With GGA-PBEsol, we obtain for Ru3OsTi4Hf8 (space group I4/mmm) (remark: doubtful: the cell and its end members may not have kept one structure) an energy of mixing from Hf2TiRu and Hf2TiOs in the P4/mmm structure of -0.632 meV/atom.
With r²SCAN, we obtain for Pd7CuP2 (space group I4/mmm) a volume of 14.8 Å³/atom.
With r²SCAN, we obtain for a neutral vacant Mg site in ZnCd3Mg2Te6 (space group P-4m2) (24-atom host supercell) (remark: doubtful: the moment doesn't fit the electron count, so bands are partly filled on this k-mesh) a net spin moment of the cell of 1.856 μB and a largest spin moment on one atom of 0.258 μB.
Calculations on a (11-20) slab of Hf2S3 (space group R-3) (6.1 Å thick film) with HSE (remark: doubtful: it includes the strain energy of another functional's geometry) yield a surface energy of 0.87 J/m2.
With HSE, we obtain for a (0001) slab of Cd2EuSb2 (space group P-3m1) (7.4 Å thick film) (remark: doubtful) an electron affinity of 3.15 eV.
With GGA-PBEsol, we obtain for V6CrOsRu4 (space group Immm) a density of states within about 0.4 eV of the Fermi level of 1.104 states/eV per atom, a shear modulus (Hill average) of 114.6 GPa, a Young's modulus (Hill average) of 302.3 GPa, a highest zone-centre vibration of the computed cell of 299.4 cm⁻¹, an energy of mixing from V6CrRu5 and V6CrOs5 in the Immm structure of -3.620 meV/atom and a Poisson's ratio (Hill average) of 0.319.
With mBEEF, we obtain for a (11-20) slab of Ge5Si4C (space group R3m) (3.8 Å thick film) a computed band gap of 0.30 eV.
With SCAN+rVV10, we obtain for Ag-site Zn in PtAg2F6 (space group R-3) (1 out of 8) (remark: doubtful: it includes the strain energy of another functional's geometry) a substitution energy of -0.77 eV.
With PBEsol+DMFT, we obtain for FeGe11N12O6 (space group P1) a largest lasting moment of a d shell in the paramagnet of 3.902 μB and a largest instantaneous moment of a d shell of 4.024 μB.
With GGA-PBEsol, we obtain for a (010) slab of Al5Cu2CoRu (space group Imm2) (18.5 Å thick film) a surface energy of 1.34 J/m2.
Calculations on a neutral vacant C site (next to 2 Fe) in FeY2C2 (space group C2/m) (30-atom host supercell) with HSE12 yield a density of states within about 0.4 eV of the Fermi level of 0.238 states/eV per atom, a spin polarisation near the Fermi level of -22.69 %, a net spin moment of the cell of 14.26 μB and a largest spin moment on one atom of 3.170 μB.
Calculations on a neutral H interstitial in Pt2SSe3 (space group P3m1) (24-atom cell, from the pure elements) with MACE-MPA-0 (machine-learned potential) (remark: doubtful: it includes the strain energy of another functional's geometry) yield a formation energy of 0.54 eV.
With r²SCAN, we obtain for a (11-20) slab of NiPt2Co (space group R-3m) (5.3 Å thick film) a computed band gap of 0.00 eV.
With MACE-MPA-0 (machine-learned potential), we obtain for ZnHf5 (space group P4/mmm) a bulk modulus of 113 GPa.
With HSE, we obtain for In-site Sn (next to 4 P) in Ga3In5P6Sb2 (space group Fmm2) (1 out of 10) (remark: doubtful: it includes the strain energy of another functional's geometry) a substitution energy of 1.42 eV.
With BEEF-vdW, we obtain for PdNiRh4Ti2 (space group Cmmm) (remark: doubtful: it includes the strain energy of another functional's geometry) an energy of mixing from TiRh2Ni and TiRh2Pd in the P4/mmm structure of 2.940 meV/atom.
Calculations on Co substituting for Rh in KRhTe2 (space group P-3m1) (1 in 9) with GGA-PBEsol yield a substitution energy of 0.79 eV.
Calculations on Sb substituting for Te in WMo3Se6Te2 (space group Pmm2) (1 in 4) with OFR2 (remark: doubtful: the moment doesn't fit the electron count, so bands are partly filled on this k-mesh) yield a net spin moment of the cell of 0.873 μB and a largest spin moment on one atom of 0.137 μB.
Calculations on CuSr2PAs (space group Cmc21) with BEEF-vdW yield a computed band gap of 0.00 eV.
With r²SCAN, we obtain for a neutral vacant Al site in SrAl2S4 (strontium thioaluminate) (space group Cccm) (28-atom cell, μ_i = μ_i(pure element)) a formation energy of 5.98 eV.
Calculations on PtAgO2 (space group C2/m) with r²SCAN+rVV10 yield a formation energy of -0.45 eV/atom.
With optB86b-vdW, we obtain for HfTe2Se (space group Pm) a computed band gap of 0.00 eV.
Calculations on Br-site Se in PtRb2Br2I4 (space group I4/mmm) (1 out of 8) with HSE (remark: doubtful: it includes the strain energy of another functional's geometry) yield a substitution energy of 1.63 eV.
With optB88-vdW, we obtain for Co substituting for Fe in FeGa3 (space group P42/mnm) (1 in 8) (remark: doubtful: it includes the strain energy of another functional's geometry) a substitution energy of 0.03 eV.